First-principles data

According to harmonic transition-state theory on optB88-vdW//rev-vdW-DF2, the reaction Rh(C2H4)2(acac)* → Rh(C2H4)(acac)* + C2H4* on Rh(111) precovered with 7.6 CO per nm² (1.57 nm² cell, acac: acetylacetonate) (remark: the same calculation in rev-vdW-DF2 missed its lab check on clean surfaces' barriers; the barrier may be far too high, as the path may not begin at the reactant's lowest pose; a lower path may have been missed; any barrier to entering the layer is left out; no saddle was found on the path; may be too fast, as any rise to the separated fragments isn't counted) has a log10 of the reaction probability per collision from the gas (300 °C, if the layer doesn't block it) of 0.0.
At the harmonic transition-state theory on RPBE//rev-vdW-DF2 level, the reaction AlH3(N(CH3)3)* → AlH3* + N(CH3)3* on Al-terminated RuAl(100) precovered with 22.3 Ru per nm² (1.07 nm² cell) (remark: the layer has a lower arrangement that the search missed; the program warned about an electronic state; the layer is metastable; may be too fast, as any rise to the separated fragments isn't counted) shows a log10 of the reaction probability per collision from the gas (300 °C) of 0.0.
At the transition-state theory on RPBE with r2SCAN+rVV10's prefactor level, a single Ni adatom on Cu(110) under 3% of biaxial compression (remark: not checked against measurements; the prefactor is assumed, and may be tenfold off; only a scale, as the barrier is under 3 kT) shows a rate per path of exchange with a surface atom (400 °C) of 3e+11 s⁻¹.
According to HISS, interstitial oxygen near the interface between amorphous Hf0.5Zr0.5O2 and the underlying amorphous SiO2 (5.8 Å into the amorphous Hf0.5Zr0.5O2 from interface 2, bonded to 2 O at charge +2, bonded to 1 Hf + 2 Zr at charge -2) (remark: one site in one model; a metastable level in HSE06; the defect moves or rebonds away from this site; not converged with the cell's size; its depth differs with its charge; the same calculation in HSE06 missed its lab check) has a transition level above valence band of amorphous Hf0.5Zr0.5O2 (-1/-2) of 1.68 eV.
At the DD-RSH-CAM level, Mo_i in monoclinic Al7BN8 in Cm (an ordered alloy) shows a distance from the Mo atom to its nearest neighbour, B (charge -2) of 1.86 Å and a distance from the Mo atom to its nearest neighbour, B (charge -3) of 1.89 Å.
At the RPBE level, cubic platinum dialuminide (PtAl2) in Fm-3m (fluorite-type structure, under a constant hydrostatic tension of 2 GPa, in tension along [100], other stresses relaxed, stress and strain counted from the hydrostatic state) (remark: past the first instability in r2SCAN) shows a true tensile stress (at 40% tensile strain) of 27.7 GPa, a true tensile stress (at 42.5% tensile strain) of 28.7 GPa, a true tensile stress (at 45% tensile strain) of 29.4 GPa, a true tensile stress (at 47.5% tensile strain) of 29.9 GPa, a true tensile stress (at 50% tensile strain) of 30.2 GPa and a true tensile stress (at 52.5% tensile strain) of 30.2 GPa.
At the r²SCAN level, Si_i in beta-gallium oxide (charge +4) shows a distance from Si to O (the nearest O) of 1.62 Å and a distance from Si to O (the 2nd to 4th nearest O) of 1.66 Å.
According to r2SCAN-D4/SMD//B3LYP-D4, the process H2O2 + Si(OH)3(OAs(OH)2) → Si(OH)3(OOH) + As(OH)3 in the aqueous phase (undissociated molecules at 1 mol/L in pure water, no explicit solvent) (remark: checked against only a few measurements) has a Gibbs energy of reaction at 25 °C of 12.2 kJ/mol.